{"formula": "Pd3Tl2Se2", "sg": "R-3m", "case": "r2SCAN structure", "xc": "HSE06 + Boltzmann transport with a constant mean free path", "remark": "the same calculation in r2SCAN missed its lab check", "low-field ordinary Hall constant at 295 K for a field applied along the a direction (positive if hole-like) [×10⁻¹⁰ m³/C]": -2.61, "ordinary part of the weak-field Hall coefficient at 295 K for H//c (RH < 0 if electron-like) [×10⁻¹⁰ m³/C]": -5.71, "orientationally averaged weak-field ordinary Hall coefficient at 295 K [×10⁻¹⁰ m³/C]": -3.65}
{"formula": "fragmentation pathway [ReBr3]⁺ → ReBr2 + [Br]⁺ (gas phase)", "xc": "ωB97M-V//ωB97X-D3(BJ)", "remark": "not checked against measurements", "ΔE_diss(0 K) [eV]": 6.25}
{"formula": "wurtzite Ga0.75Sc0.25N with La on 16.7% of the cation sites", "case": "stress-free, one quasi-random Ga28Sc12La8N48 cell, uniform polarization reversal through the layered hexagonal structure", "xc": "GGA-PBEsol", "remark": "the same calculation in r2SCAN+rVV10 missed its lab check; real films switch at far lower fields", "Ec,int from the path's maximum slope, forward direction [MV/cm]": 17.9, "intrinsic coercive field from max. dE/dP along the path, backward switching [MV/cm]": 20.0}
{"formula": "wurtzite Ga0.75Sc0.25N with Gd on 16.7% of the cation sites", "case": "stress-free, one quasi-random Ga28Sc12Gd8N48 cell, uniform polarization reversal through the layered hexagonal structure", "xc": "DFT-LDA", "spontaneous polarisation along c, taken as half the switched charge [μC/cm2]": 105.6}